Calculated properties

Crystal & Symmetry & System & Method & Remark & Result \\
\hline
HgSr2O2Cl2 & C2/m, monoclinic & +1% (001) biaxial strain, out-of-plane dimension fixed & r2SCAN meta-GGA & - & ⟨dNN⟩ 2.445 angstrom \\
GaCoHfMg & F-43m, cubic & - & SevenNet-l3i5 (machine-learned potential) & - & incompressibility 118 GPa \\
Hg6SSeTe4 & P3m1, trigonal & - & DFT (PBEsol) & - & atomic volume 32.0 Å^3/atom \\
RbAg2AuS2 & C2/m & +1.6% biaxial strain in the (010) plane, other dimensions held & HSE06 hybrid DFT & - & calculated direct band gap 2.996 eV \\
Sc3SeS & P2/m & - & SevenNet-0 (machine-learned potential) & - & shear modulus (VRH average) 16.68 GPa; VRH Young's modulus 45.17 GPa; ν (Hill average) 0.354; polycrystalline longitudinal elastic wave velocity vl 4.343 km/s; transverse acoustic velocity vT in polycrystalline form 2.062 km/s; Debye temperature ΘD from the average sound velocity 251.0 K \\
BaCdCu2Zn & F222 & - & BEEF-vdW & - & atomic volume 23.4 Å^3/atom \\
Sn2Al3CuCa3 & P-62m, hexagonal & - & TM & doubtful: it includes the strain energy of another functional's geometry & formation energy per atom -0.41 eV per atom \\
Ag3Pd2Mg & P6/mmm, hexagonal & - & DFT (PBEsol) & - & incompressibility 111 GPa \\
MoWTa2C2 & Pm, monoclinic & - & PET-OMat-S (machine-learned potential) & - & atomic volume 13.3 Å^3/atom \\
V4GeSn3 & Amm2, orthorhombic & - & rev-vdW-DF2 & - & calculated energy gap 0.00 eV \\
LaYCu2Al6 & Amm2 & - & mBEEF & - & electronic DOS in a window of about ±0.2 eV centered on the Fermi energy 0.252 states/eV per atom \\
InScGaN3 & P2/m, monoclinic & - & MACE-MPA-0 (machine-learned potential) & - & lowest zone-center optical phonon frequency (negative if imaginary) -129.5 cm^-1 \\
Zn2Au4Y3La3 & I4/mmm, tetragonal & - & DFT (PBEsol) & - & electronic DOS in a window of about ±0.4 eV centered on the Fermi energy 0.807 states/eV per atom; shear modulus (VRH average) 24.98 GPa; VRH Young's modulus 67.34 GPa; Γ-point frequency of the computational cell's topmost phonon branch 153.0 cm^-1; ΔH_mix relative to Y3Au2Zn (P4/mmm) and La3Au2Zn (P4/mmm) 22.11 meV/atom; ν (Hill average) 0.348 \\
AuAgPt2 & P2/m, monoclinic & +1% biaxial strain parallel to (001) & r2SCAN meta-GGA & - & longest center-to-vertex distance in the Ag coordination polyhedron 2.866 angstrom; strain perpendicular to the (001) plane -0.996 % \\
InAu2Ca & Fm-3m, cubic & - & optB88-vdW & - & electronic DOS in a window of about ±0.2 eV centered on the Fermi energy 0.383 states/eV per atom; ⟨vF⟩ 9.619 10⁵ m/s \\
MgHgZn2Te4 & R3m & - & DFT (PBEsol) & - & C13 27.65 GPa; C33 78.69 GPa; C44 13.39 GPa; ν (Hill average) 0.331; polycrystalline longitudinal elastic wave velocity vl 3.345 km/s; transverse acoustic velocity vT in polycrystalline form 1.680 km/s \\